Simulation summary

crystal	symmetry	system	method	magnetization M [μ_B/atom]
ZrGd$_{2}$O$_{5}$(001) surface	No. 63	10.9 Å thick film	r²SCAN	1.75
Co	Fm-3m	(111) surface, 6.0 Å film	TM	1.77
NiRh$_{5}$	-	(110) thin film, film thickness ~8 Å, {100}-oriented with respect to the parent cubic axes, Co in place of the outermost Ni	HSE06	1.07
IrCo$_{5}$Ti$_{6}$	No. 71	-	SOGGA	0.40